Computed values

PBE0-D3(BJ)//ωB97X-D3(BJ) run on electron-impact ion-pair formation from gas-phase GeH2I2 giving GeHI2⁺ and H⁻ (remark: not checked against measurements) finished: thermochemical threshold Eth(0 K) = 10.11 eV
PBE0-D3(BJ)//ωB97X-D3(BJ) run on gas-phase negative ion formation via e⁻ + SbHCl2 → SbHCl + Cl⁻ (remark: not checked against measurements) finished: thermochemical threshold Eth(0 K) = -0.23 eV
PBE0-D3(BJ)//ωB97X-D3(BJ) run on gas-phase dissociative ionization e⁻ + NiCl2(SMe2) → NiCl(SMe2) + Cl⁺ + 2 e⁻ (remark: not checked against measurements; the double hybrid and the other functionals disagree) finished: thermochemical threshold Eth(0 K) = 16.22 eV
B2GP-PLYP-D3(BJ)//ωB97X-D3(BJ) run on gas-phase dissociative electron attachment e⁻ + BH(OMe) → BH + OCH3⁻ (remark: not checked against measurements) finished: thermochemical threshold Eth(0 K) = 3.70 eV
r2SCAN-D4//ωB97X-D3(BJ) run on gas-phase negative ion formation via e⁻ + LuI2 → LuI + I⁻ (remark: not checked against measurements) finished: thermochemical threshold Eth(0 K) = 0.47 eV
CCSD(T)//ωB97X-D3(BJ) run on the gas-phase ion-pair formation e⁻ + GaMe2(OEt) → GaMe2⁺ + OEt⁻ + e⁻ (remark: not checked against measurements) finished: thermochemical threshold Eth(0 K) = 8.52 eV
CCSD(T)//ωB97X-D3(BJ) run on gas-phase dissociative electron attachment e⁻ + HfEt → Hf + C2H5⁻ (remark: not checked against measurements; an atom's spin-orbit lowering may be too small) finished: thermochemical threshold Eth(0 K) = 2.97 eV
ωB97M-V//ωB97X-D3(BJ) run on the gas-phase dissociative electron attachment e⁻ + IrF5 → IrF4⁻ + F (remark: not checked against measurements) finished: thermochemical threshold Eth(0 K) = -2.44 eV